DFT results

orthorhombic TiCl₂ (Fmm2), +0.5% biaxial strain in the (010) plane
functional: DFT (LDA)
remark: doubtful
mean electron mass: 0.97 m_e

monoclinic CsKAu₂Cl₈ (C2), +1.5% shear strain between [010] and [001]
functional: DFT-PBEsol
remark: doubtful
mean electron mass: 5.65 m_e

Pb5STe4 (R-3m)
functional: vdW-DF-cx
remark: doubtful
mean electron mass: 0.14 m_e

Ba2SrHgO4 (P2/m)
functional: SCAN+rVV10
mean electron mass: 0.40 m_e

trigonal In₄GaBN₆ (P3)
functional: DFT-PBEsol
remark: doubtful: the gap is so narrow that the bands may be inverted
mean electron mass: 0.06 m_e

tetragonal PdGa₂Br₄Cl₂ (I4/mmm)
functional: DFT (r2SCAN)
mean electron mass: 0.41 m_e

monoclinic CdI₃ (C2), +2.4% biaxial strain in the (100) plane
functional: mBEEF
remark: doubtful
mean electron mass: 1.60 m_e

pyrochlore Ca₂Ta₂O₇, -1.6% uniaxial strain along [111]
functional: DFT (r2SCAN)
mean electron mass: 0.70 m_e

orthorhombic MgPbZn₂Te₄ (Amm2), on the lattice of MgCdZn2Te4
functional: hybrid DFT (HSE06)
mean electron mass: 0.20 m_e

LiYTi2O6 (R3)
functional: r2SCAN+rVV10
remark: doubtful
mean electron mass: 2.85 m_e

rhombohedral PbCdSSe (R-3m)
functional: AM05
mean electron mass: 0.19 m_e

Sr4AsBr5 (C2/m)
functional: GLLB-SC
mean electron mass: 0.56 m_e